Simulation summary

Ca₂Cu₂Ga in Immm, No. 71 / LDA / electronic density of states near the Fermi level (within about 0.2 eV): 0.496 states/eV per atom
TmVO4 in I41/amd / HSE06 / magnetic moment per atom: 0.3 μB per atom
Sr2FePtSn6 in Amm2 / LDA / computed VBM–CBM gap: 0.0 eV
Zr₃Pt₄As₄ in I4̄2m, No. 121 / PET-MAD-S 1.6 (machine-learned potential) / atomic volume: 21 Å3/atom
Mg4Sc5Al in P4/mmm / PBEsol / lowest zone-centre optic mode frequency (negative when imaginary): 80.69 cm^-1
(100)-oriented AuPb₃ surface in I4̄2m, No. 121, film 9.0 angstroms in thickness / r2SCAN (remark: doubtful: it includes the strain energy of another functional's geometry) / E_surf: 0.5 J m⁻²
(010)-oriented Ag₃Cd₂BiO₆ surface in C2/m, No. 12, film 10.1 angstroms in thickness / HSE06 / computed VBM–CBM gap: 1.0 eV
K₂SiAsP in Ima2, No. 46 / PBEsol / me*: 0.77 m_e
(101̄0)-oriented Sc₂HfZn₆ surface in P6/mmm, No. 191, film 19.3 angstroms in thickness / optB88-vdW / work function: 4.3 eV
ScIn6GaN8 in C2/m, neutral Ga-on-In antisite (site 2 of 3), 32-atom cell, from the pure elements / PBEsol / formation energy E_f: -0.3 eV
In₂AlGaSe₃Te in Pm, No. 6 / LDA+SOC / hole effective mass (harmonic mean over directions): 0.181 m_e
BaLaZnNbO6 in P1 / SOGGA / computed widest DOS gap near the Fermi level EF: 3.239 eV / computed energy separation between the highest filled and lowest empty states: 3.239 eV
Ge3Si in P3m1, As substituting for Si (site 1 of 4), 1 in 12 / rVV10 / computed energy separation between the highest filled and lowest empty states: 0.000 eV
Sr₁₂Ag₂MgIn in Cmmm, No. 65 / PBEsol (remark: doubtful: it relaxed to a cell whose proportions differ from the given one's by over 8%) / computed VBM–CBM gap: 0.0 eV
TiMo5PtAl in Pmm2, neutral Pt-on-Ti antisite, 32-atom cell / r2SCAN / electronic density of states near the Fermi level (within about 0.4 eV): 0.764 states/eV per atom
ScMnFe2C in P4/mmm, Si substituting for C, 1 in 8 / r2SCAN / electronic density of states near the Fermi level (within about 0.4 eV): 0.692 states/eV per atom / degree of spin polarisation around EF: -39.04 % / net spin magnetization integrated over the cell: 37.55 μB / largest on-site spin moment: 3.392 μB
BaCa3La2N4 in Pm / vdW-DF2 / electronic density of states near the Fermi level (within about 0.4 eV): 0.254 states/eV per atom / enthalpy of mixing ΔH_mix from the R3̄m end members Ca₂LaN₂ and Ba₂LaN₂: 9.734 meV per atom
Cs₂RuCl₅Br in I4mm, No. 107, neutral vacancy on the ruthenium sublattice, 36 atoms/cell / r2SCAN / avg. 1NN radial relaxation around the defect (+ outward, − inward): -0.224 Å / largest host-atom relaxation distance: 2.198 Å
CaYSn₂ in P4/mmm, No. 123, lanthanum incorporated on the yttrium sublattice, doped with 25% lanthanum / r2SCAN / electronic density of states near the Fermi level (within about 0.4 eV): 0.550 states/eV per atom
MgSe₂ in Pnnm, No. 58, neutral magnesium interstitial, supercell of 24 atoms, under selenium-rich conditions / optB88-vdW (remark: doubtful: it includes the strain energy of another functional's geometry) / formation energy E_f: 2.5 eV
Pt₂Cu₃ in P4₂/m, No. 84 / optPBE-vdW (remark: doubtful: it includes the strain energy of another functional's geometry) / heat of formation: -0.1 eV/atom
A15 V₃Pd, gallium incorporated on the vanadium sublattice, substitution level 1/24 / PBEsol / electronic density of states near the Fermi level (within about 0.4 eV): 1.220 states/eV per atom
SnSiTe₃ in P1̄, No. 2, antimony incorporated on the tin sublattice, substitution level 1/6 / r2SCAN / a: 4.202 Å / cell parameter along the b axis: 7.984 Å / cell parameter along the c axis: 10.87 Å / average bond length at the dopant site (6 nearest neighbors): 3.241 Å / ΔV/V (per-atom volumes): 0.538 %
Mg8Au3Sn2 in Cmmm / r2SCAN / electronic density of states near the Fermi level (within about 0.4 eV): 0.285 states/eV per atom